ordered In0.875Ga0.125Se in P3m1, #156, V_Se^{×} (site 8 of 8), 48-atom cell, chemical potentials of the pure elements
functional: SevenNet-l3i5+D3(BJ) (machine-learned potential)
defect formation energy: 2.01 eV

AgAl3Ni in R3m, #160, V_Ni^{×}, 35-atom cell, chemical potentials of the pure elements
functional: r2SCAN+rVV10
defect formation energy: 0.92 eV

Hf2Ni3CuAl2 in P3m1, neutral Ni interstitial, 32-atom cell, from the pure elements
functional: MACE-MPA-0 (machine-learned potential)
defect formation energy: -0.05 eV

Hf3MgN4 in Pm-3m, #221, V_N^{×} (next to 4 Hf and 2 Mg), 32-atom cell, chemical potentials of the pure elements
functional: rev-vdW-DF2
remark: doubtful: it includes the strain energy of another functional's geometry
defect formation energy: 4.48 eV

Ga3Sr3Zn8 in P-1, #2, V_Zn^{×} (9-fold site), 28-atom cell, chemical potentials of the pure elements
functional: vdW-DF-cx
remark: doubtful: it includes the strain energy of another functional's geometry
defect formation energy: 0.81 eV

Ca6Ag16N in Im-3m, neutral C interstitial, 46-atom cell, from the pure elements
functional: SevenNet-l3i5 (machine-learned potential)
defect formation energy: 0.55 eV

Zr6RuTe2 in P31m, neutral Te interstitial, 27-atom cell, from the pure elements
functional: DFT-r2SCAN
defect formation energy: 2.57 eV

Cu2HgBr3I in Cm, neutral Br vacancy (site 2 of 2), 35-atom cell, from the pure elements
functional: DFT-PBEsol
defect formation energy: 1.79 eV

LaRhGa in P4/nmm, neutral Rh-on-La antisite, 24-atom cell, from the pure elements
functional: PET-OMAD-S (machine-learned potential)
defect formation energy: 2.09 eV

ordered Cd0.2Zn0.8S in Cm, #8, Cd_i^{×}, 30-atom cell, chemical potentials of the pure elements
functional: DFT (LDA)
remark: doubtful: it includes the strain energy of another functional's geometry
defect formation energy: 3.01 eV

AsO6SbSr in P312, #149, As_i^{×}, 27-atom cell, chemical potentials of the pure elements
functional: DFT-HSE06
remark: doubtful: it includes the strain energy of another functional's geometry
defect formation energy: 4.93 eV

NbCrCo in Amm2, neutral Cr vacancy (site 2 of 3), 36-atom cell, from the pure elements
functional: r2SCAN+rVV10
defect formation energy: 1.96 eV